Calculated properties

* bixbyite-structure In2O3(111) surface hydroxylated with 3.4 bridge-bonded OH per nm², reaction O-InMe(dmp)* + H2O → O-In(OH)(dmp)* + CH4 (co-reactant's ligand exchange; following O-H* + InMe2(dmp) → O-InMe(dmp)* + CH4; the grafted In is bonded to one O and one OH of the surface; dmp = 3-dimethylaminopropyl), 1.78 nm² cell: RPBE//r²SCAN+rVV10 (remark: not checked against measurements) adsorption energy before reaction (negative if bound) -0.49 eV, reaction energy (from the separated reactants to the separated products) -0.80 eV, reaction energy (from the separated reactants to the separated products, at the best site found) -0.92 eV, reaction energy (from the separated reactants to the adsorbed products, before desorption) -0.67 eV, desorption energy of the gaseous product -0.13 eV
* clean AlN(11-20) surface, reaction N2H4(g) → N2H3* + H* (dissociative adsorption; N2H3 goes to the Al atom and H to the N atom) at two bonded surface atoms (bare Al and bare N), 1.07 nm² cell: HSE06-D3(BJ)//r²SCAN+rVV10 (remark: not checked against measurements) adsorption energy before reaction (negative if bound) -2.49 eV, reaction energy (from the separated reactants to the product) -2.02 eV, reaction energy (from the separated reactants to the product, at the best site found) -2.46 eV
* Ge(110), with one H on each top Ge atom, etch step (*Ge)(*GeH)2GeH + NH3(g) → (*GeH)2GeH(NH2) + *GeH (NH3 breaking the Ge-Ge back bond), 1.36 nm² cell: RPBE//r²SCAN+rVV10 (remark: not checked against measurements) adsorption energy before reaction (negative if bound) 0.06 eV, reaction energy (from the separated reactants to the product) 1.13 eV, reaction energy (from the separated reactants to the product, at the best site found) 1.07 eV
* hydroxylated β-Ga2O3(010) surface (5.8 terminal OH nm⁻², 5.8 bridging OH nm⁻²), reaction O-H* + AlMe3 → O-AlMe2* + CH4 (first ligand exchange), 1.37 nm² cell: RPBE//r²SCAN+rVV10 (remark: not checked against measurements) adsorption energy before reaction (negative if bound) -0.27 eV, reaction energy (from the separated reactants to the separated products) -1.91 eV, reaction energy (from the separated reactants to the separated products, at the best site found) -2.14 eV, reaction energy (from the separated reactants to the adsorbed products, before desorption) -1.72 eV, desorption energy of the gaseous product -0.19 eV
* bare Si(100), with buckled dimers (p(2×2)), reaction HfCp(NMe2)3 → Hf(C5H5)(NMe2)2* + NMe2* (dissociative adsorption), 1.18 nm² cell: r²SCAN+rVV10 (remark: not checked against measurements) adsorption energy before reaction (negative if bound) -2.12 eV
* 3C-SiC(001)-2×1 with H on all other surface sites, reaction SiH2(g) + CH3* → CH2(SiH3)* (insertion in a surface bond) at a surface Si atom, a neighbouring Si bears H, 1.52 nm² cell: RPBE//r²SCAN+rVV10 (remark: not checked against measurements; a structure isn't fully relaxed) adsorption energy before reaction (negative if bound) 0.00 eV, reaction energy (from the separated reactants to the product) -2.09 eV
* amorphous SiO2 surface bearing 1.4 free OH groups per square nanometer, etch step (*O)2SiF2 + HF(g) → (*O)SiF3 + *OH (HF breaking the Si-O back bond, with a neighbouring group of the surface as the proton's relay; once the site has reacted with 1 HF), at the Si that starts bonded to F at 1.58, F at 1.58, O at 1.59 and O at 1.61 Å, whose 1.61 Å bond breaks, 1.45 nm² cell: HSE06-D3(BJ)//r²SCAN+rVV10 (remark: not checked against measurements; one patch of a glass that a learned potential made; one site of one small amorphous model; the surface is metastable, as it has a lower form) adsorption energy before reaction (negative if bound) -0.45 eV
* hydroxylated m-ZrO2(001) (7.5 bridging OH nm⁻²), reaction O-H* + WF6 → O-WF5* + HF (first ligand exchange), 1.07 nm² cell: RPBE//r²SCAN+rVV10 (remark: not checked against measurements) adsorption energy before reaction (negative if bound) 0.28 eV, reaction energy (from the separated reactants to the separated products) 0.08 eV, reaction energy (from the separated reactants to the adsorbed products, before desorption) -0.12 eV, desorption energy of the gaseous product 0.21 eV
* otherwise clean GaN(10-10) surface, reaction NH3(g) + CH3* → NH2* + CH4(g) (exchange with a surface group; the molecule's H atom bonds to the surface group's C atom, and the rest of the molecule stays on the surface) at a surface In atom next to N, a neighbouring N bears H, 1.32 nm² cell: HSE06-D3(BJ)//r²SCAN+rVV10 (remark: not checked against measurements) adsorption energy before reaction (negative if bound) -1.62 eV, reaction energy (from the separated reactants to the separated products) -0.56 eV, reaction energy (from the separated reactants to the adsorbed products, before desorption) -0.86 eV, desorption energy of the gaseous product 0.29 eV
* slab of Si0.5Ge0.5(100) with OH and H bonded to the Si and Ge atoms of each dimer, respectively, on alternating sides of the row, etch step (*Ge)(*GeH)(*Si)Si(OH) + HF(g) → (*Ge)(*Si)SiF(OH) + *GeH2 (HF breaking the Si-Ge dimer bond), at the Si that starts bonded to O at 1.66, Si at 2.36, Ge at 2.40 and Ge at 2.46 Å, whose 2.46 Å bond breaks, 1.22 nm² cell: HSE06-D3(BJ)//r²SCAN+rVV10 with a ωB97M-V cluster correction (remark: not checked against measurements; one random arrangement of the alloy) adsorption energy before reaction (negative if bound) -0.67 eV
* clean cobalt (0001) surface, reaction SiH4 → SiH3* + H* (dissociative adsorption), 0.84 nm² cell: rev-vdW-DF2//r²SCAN+rVV10 (remark: not checked against measurements) adsorption energy before reaction (negative if bound) -1.84 eV, reaction energy (from the separated reactants to the product) -2.04 eV, reaction energy (from the separated reactants to the product, at the best site found) -2.09 eV
* β-Si3N4(0001) with 6.0 NH2 and 6.0 NH per nm², etch step (*N)2(*NH)Si(OCH3) + HF(g) → (*N)2(*NH)SiF + CH3OH(g) (HF replacing OCH3), 1.50 nm² cell: rev-vdW-DF2//r²SCAN+rVV10 (remark: not checked against measurements) adsorption energy before reaction (negative if bound) -0.81 eV
* clean GaAs(001)-c(4×4)β, reaction CCl4(g) → CCl3* + Cl* (dissociative adsorption) at the two atoms of one dimer (bare As and bare As), the dimer is the middle one of its block, 1.28 nm² cell: RPBE//r²SCAN+rVV10 (remark: not checked against measurements) adsorption energy before reaction (negative if bound) 0.23 eV, reaction energy (from the separated reactants to the product) 0.89 eV
* RuO2(110) surface without adsorbates, reaction H2 → H* + H* (dissociative adsorption), 1.18 nm² cell: rev-vdW-DF2//r²SCAN+rVV10 (remark: not checked against measurements; its electronic state is in doubt; r2SCAN+rVV10's magnetism here may be an artefact) adsorption energy before reaction (negative if bound) -0.50 eV, reaction energy (from the separated reactants to the product) -0.95 eV, reaction energy (from the separated reactants to the product, at the best site found) -1.87 eV
* clean molybdenum (110) surface, reaction Cu(acac)2 → Cu(acac)* + acac* (dissociative adsorption), 1.12 nm² cell: rev-vdW-DF2//r²SCAN+rVV10 (remark: not checked against measurements; a bond of the adsorbed molecule has already changed) adsorption energy before reaction (negative if bound) -5.40 eV
* YF3(010) surface, ligand transfer F* + TiCl4 → Cl* + TiFCl3, which hands Cl to a top Y atom (originally bonded to 8 F), 1.66 nm² cell: r²SCAN+rVV10 (remark: not checked against measurements) adsorption energy before reaction (negative if bound) -1.07 eV, reaction energy (from the separated reactants to the separated products) -0.10 eV, reaction energy (from the separated reactants to the adsorbed products, before desorption) -1.20 eV, desorption energy of the gaseous product 1.11 eV
* clean InAs(001)-β2(2×4), reaction Zn(C2H5)2(g) → ZnC2H5* + C2H5* (dissociative adsorption; ZnC2H5 goes to the As atom and C2H5 to the In atom) at a threefold atom at the trench's edge and the dimer atom that it bears (bare In and bare As), 2.96 nm² cell: rev-vdW-DF2//r²SCAN+rVV10 (remark: not checked against measurements) adsorption energy before reaction (negative if bound) -0.79 eV, reaction energy (from the separated reactants to the product) -0.96 eV
* GaN(10-10) surface with one terminal Ga-F bond per top-layer Ga and one terminal N-H bond per top-layer N, etch step *GaF + HF(g) → *GaF-F + H (on 1 N) (HF splitting its H-F bond), 0.99 nm² cell: r²SCAN+rVV10 (remark: not checked against measurements) adsorption energy before reaction (negative if bound) -0.63 eV, reaction energy (from the separated reactants to the product) 0.17 eV
* θ-TaN(0001) terminated by a full layer of NH at the sites of the next N layer, reaction N-H* + Hf(NMe2)4 → N-Hf(NMe2)3* + HNMe2 (first ligand exchange), 0.89 nm² cell: rev-vdW-DF2//r²SCAN+rVV10 (remark: not checked against measurements; its electronic state is in doubt) adsorption energy before reaction (negative if bound) -0.73 eV, reaction energy (from the separated reactants to the separated products) -0.82 eV, reaction energy (from the separated reactants to the separated products, at the best site found) -0.96 eV, reaction energy (from the separated reactants to the adsorbed products, before desorption) -0.49 eV
* bare β-Mo2N(001), etch step HF(g) → F (on 1 Mo) + H (on 1 N) (HF splitting its H-F bond, starting over Mo and N), 1.44 nm² cell: RPBE//r²SCAN+rVV10 (remark: not checked against measurements; its electronic state is in doubt; r2SCAN+rVV10's magnetism here may be an artefact; the surface is metastable, as it has a lower form) adsorption energy before reaction (negative if bound) -0.06 eV, reaction energy (from the separated reactants to the product) -0.76 eV
* clean InN(000-1) 2x2, In adatom model, reaction Ga(CH3)3(g) → Ga(CH3)2* + CH3* (dissociative adsorption; Ga(CH3)2 goes to the N rest atom and CH3 to the In adatom) at an adatom and the nearest rest atom (bare In and bare N), 1.30 nm² cell: RPBE//r²SCAN+rVV10 (remark: not checked against measurements) adsorption energy before reaction (negative if bound) -0.61 eV, reaction energy (from the separated reactants to the product) -1.95 eV
* bare a-Al2O3, ligand transfer O* + COCl2 → O-COCl* + Cl*, which hands Cl to a top Al atom (originally bonded to 3 O), 1.11 nm² cell: ωB97M-V//r²SCAN+rVV10 (remark: not checked against measurements; one patch of a glass that a learned potential made) adsorption energy before reaction (negative if bound) -1.55 eV, reaction energy (from the separated reactants to the product, at the best site found) -2.99 eV
* clean InSb(110), reaction H2S(g) → SH* + H* (dissociative adsorption; SH goes to the In atom and H to the Sb atom) at two bonded surface atoms (bare In and bare Sb), 1.80 nm² cell: HSE06-D3(BJ)//r²SCAN+rVV10 (remark: not checked against measurements) adsorption energy before reaction (negative if bound) -0.80 eV, reaction energy (from the separated reactants to the product) -0.35 eV, reaction energy (from the separated reactants to the product, at the best site found) -0.69 eV
* bare germanium (001) wafer surface, 2×1 reconstructed, reaction SiHCl3(g) → SiCl3* + H* (dissociative adsorption; SiCl3 goes to the Sn atom and H to the Ge atom) at neighbouring atoms of two dimers in one row (bare Ge and bare Sn), 2.56 nm² cell: rev-vdW-DF2//r²SCAN+rVV10 (remark: not checked against measurements) adsorption energy before reaction (negative if bound) -0.37 eV, reaction energy (from the separated reactants to the product) -0.82 eV